According to r2SCAN+rVV10 with HSE06 band edges, P-3m1 HfS2(0001) on P21/m V2O5(001) has a valence band offset of HfS2 with respect to V2O5 of 2.26 eV and a conduction band offset of HfS2 with respect to V2O5 of 1.27 eV. According to r2SCAN+rVV10 with HSE06 band edges, orthorhombic Ag2SeO4(011) deposited on cubic GaSb(110) has a valence band offset of Ag2SeO4 with respect to GaSb of -2.12 eV and a conduction band offset of Ag2SeO4 with respect to GaSb of -0.698 eV. At the r2SCAN+rVV10 with HSE06 band edges level, orthorhombic RuAs2(010) deposited on cubic GaP(110) shows a valence band offset of RuAs2 with respect to GaP of -0.373 eV and a conduction band offset of RuAs2 with respect to GaP of -1.59 eV. According to r2SCAN+rVV10 with HSE06 band edges, P6322 BaAl2O4(0001) on R-3 MnTiO3(0001) has a valence band offset of BaAl2O4 with respect to MnTiO3 of -1.35 eV and a conduction band offset of BaAl2O4 with respect to MnTiO3 of 0.927 eV. At the r2SCAN+rVV10 with HSE06 band edges level, Pmn21 Cu2MgSiS4(010) on I-42m Cu2CdSnTe4(103) shows a valence band offset of Cu2MgSiS4 with respect to Cu2CdSnTe4 of -0.783 eV and a conduction band offset of Cu2MgSiS4 with respect to Cu2CdSnTe4 of 1.81 eV. At the r2SCAN+rVV10 with HSE06 band edges level, hexagonal CdSe(0001)A deposited on trigonal TiS2(0001) shows a valence band offset of CdSe with respect to TiS2 of -0.734 eV and a conduction band offset of CdSe with respect to TiS2 of 0.109 eV. According to r2SCAN+rVV10 with HSE06 band edges, P21/c As2Se3(010) on R-3m KBiS2(10-14) has a valence band offset of As2Se3 with respect to KBiS2 of -0.0126 eV and a conduction band offset of As2Se3 with respect to KBiS2 of 0.259 eV. At the r2SCAN+rVV10 with HSE06 band edges level, F-43m NdPdBi(110) on Fd-3m Si(110) (remark: 4f levels left out) shows a valence band offset of NdPdBi with respect to Si of 0.548 eV and a conduction band offset of NdPdBi with respect to Si of -0.354 eV. At the r2SCAN+rVV10 with HSE06 band edges level, trigonal SrMg2As2(0001) deposited on trigonal Tm2O2S(0001) (remark: 4f levels left out) shows a valence band offset of SrMg2As2 with respect to Tm2O2S of 2.35 eV and a conduction band offset of SrMg2As2 with respect to Tm2O2S of 0.0774 eV. According to r2SCAN+rVV10 with HSE06 band edges, R-3m LiRhO2(0001) on P63/mmc BN(0001) has a valence band offset of LiRhO2 with respect to BN of 3.31 eV and a conduction band offset of LiRhO2 with respect to BN of 1.17 eV. At the r2SCAN+rVV10 with HSE06 band edges level, Fm-3m SrO(100) on F-43m CdS(100) shows a valence band offset of SrO with respect to CdS of -0.549 eV and a conduction band offset of SrO with respect to CdS of 2.12 eV. At the r2SCAN+rVV10 with HSE06 band edges level, P63mc InN(10-10) on Fm-3m KH(100), fit 2 shows a valence band offset of InN with respect to KH of 1.87 eV and a conduction band offset of InN with respect to KH of -1.95 eV. At the r2SCAN+rVV10 with HSE06 band edges level, Pnna BiNbO4(010) on I-42d AgGaTe2(101) shows a valence band offset of BiNbO4 with respect to AgGaTe2 of -2.01 eV and a conduction band offset of BiNbO4 with respect to AgGaTe2 of 1.07 eV. At the r2SCAN+rVV10 with HSE06 band edges level, orthorhombic BaSiN2(010) deposited on rhombohedral LaAlO3(10-14) shows a valence band offset of BaSiN2 with respect to LaAlO3 of 4.73 eV and a conduction band offset of BaSiN2 with respect to LaAlO3 of 3.62 eV. According to r2SCAN+rVV10 with HSE06 band edges, Pca21 HfO2(110) on Pm-3m BaSnO3(110) has a valence band offset of HfO2 with respect to BaSnO3 of -0.128 eV and a conduction band offset of HfO2 with respect to BaSnO3 of 3.33 eV. At the r2SCAN+rVV10 with HSE06 band edges level, F-43m GaN(100) on Fd-3m Si(111), fit 4 shows a valence band offset of GaN with respect to Si of -1.47 eV and a conduction band offset of GaN with respect to Si of 0.413 eV. As measured, the interface of GaN with Si has a valence band offset of 1.8 eV (in size) and a conduction band offset of 0.5 eV (in size).